* AgPbTeF (P4/nmm, #129): SevenNet-l3i5 (machine-learned potential) formation enthalpy -1.01 eV per atom